A (11-20)-oriented surface of Sc3PdAl3Si2 (P-62m) was studied in r2SCAN+rVV10, where its surface energy equals 1.7 J/m². Within r2SCAN, Ac2HgS4 (I-42d) is found to have a shear modulus of 16 GPa and a Young's modulus of 43 GPa.